First-principles data

amorphous multicomponent oxide with In, Ga and Zn cations in a mole ratio of 1:3:6, O atom (bonded to 1 In and 3 Zn; 2.95 Å from the defect) at interstitial H (charge -1; as a hydroxyl; nearest metals Zn at 2.6 Å, Zn at 2.6 Å, Zn at 2.6 Å, Ga at 2.6 Å and Zn at 2.8 Å) / r2SCAN (remark: not checked against measurements; a learned potential made the glass; it may ionize in a larger cell; metals trap two of the electrons, and in HSE06 such forms are almost never as stable as charge +1; includes a lasting rearrangement of the glass; without the cell's charged background, about 0.2 eV higher per unit of positive charge; with the core hole its sign may differ) / initial-state oxygen 1s core-electron binding energy minus its mean value in the film without defects 0.62 eV / initial-state O 1s core-level shift (CLS) from the same atom's binding energy in the pristine structure 0.34 eV
amorphous ternary oxide containing indium and zinc in a mole ratio of 1 to 2, O atom (bonded to 2 In and 2 Zn; 3.37 Å from the defect) at interstitial H (charge +1; as a hydroxyl; nearest metals Zn at 2.5 Å, In at 2.6 Å, Zn at 2.6 Å, Zn at 2.6 Å and In at 3.0 Å) / r2SCAN (remark: not checked against measurements; a learned potential made the glass; includes a lasting rearrangement of the glass; without the cell's charged background, about 0.2 eV higher per unit of positive charge; with the core hole its sign may differ) / initial-state oxygen 1s core-electron binding energy minus its mean value in the film without defects 0.07 eV / initial-state O 1s core-level shift (CLS) from the same atom's binding energy in the pristine structure 0.11 eV
amorphous ternary oxide containing indium and gallium in a mole ratio of 1 to 5, O atom (bonded to 1 In and 2 Ga; 3.56 Å from the defect) at interstitial H (charge -1; as a hydroxyl; nearest metals Ga at 2.6 Å, In at 2.7 Å, Ga at 2.8 Å, Ga at 2.9 Å and Ga at 3.2 Å) / r2SCAN (remark: not checked against measurements; a learned potential made the glass; metals trap two of the electrons, and in HSE06 such forms are almost never as stable as charge +1; includes a lasting rearrangement of the glass; without the cell's charged background, about 0.2 eV higher per unit of positive charge; with the core hole its sign may differ) / initial-state oxygen 1s core-electron binding energy minus its mean value in the film without defects -0.62 eV / initial-state O 1s core-level shift (CLS) from the same atom's binding energy in the pristine structure 0.00 eV
amorphous multicomponent oxide with In, Ga and Zn cations in a mole ratio of 1:1:2, O atom (neighbours Zn at 1.96 Å (which has 4 O), In at 2.03 Å (4 O), In at 2.07 Å (5 O)), pristine, quenched model 8 / r2SCAN (remark: not checked against measurements; a learned potential made the glass) / initial-state oxygen 1s core-electron binding energy minus its mean value in the film without defects -0.26 eV